Task: estimate the harmonic transition-state theory on rev-vdW-DF2 result for the reaction Ru(dmbd)(CO)3* → Ru(CO)3* + dmbd* on Ru(0001) precovered with 7.5 O per nm² (1.59 nm² cell, dmbd: 2,3-dimethylbutadiene) (remark: this method missed its lab check on clean surfaces' barriers; an adsorbed state may be short-lived; a lower path may have been missed; only an estimate, as no saddle converged; may be too fast, as any rise to the separated fragments isn't counted).
Answer: log10(k_f/s⁻¹) at 200 °C -2.6, log10(k_f/s⁻¹) at 300 °C 0.6 and log10(k_f/s⁻¹) at 400 °C 2.8

Task: estimate the harmonic transition-state theory on r2SCAN+rVV10//rev-vdW-DF2 result for Al(CH3)2* → Al(CH3)* + CH3* on Mo(111) (remark: the same calculation in rev-vdW-DF2 missed its lab check on barriers).
Answer: log10(k_f/s⁻¹) at 200 °C 8.8, log10(k_f/s⁻¹) at 300 °C 9.4, log10(k_f/s⁻¹) at 400 °C 9.9 and base-10 logarithm of the per-site reverse rate constant in s⁻¹ at 300 °C and unit coverages 8.3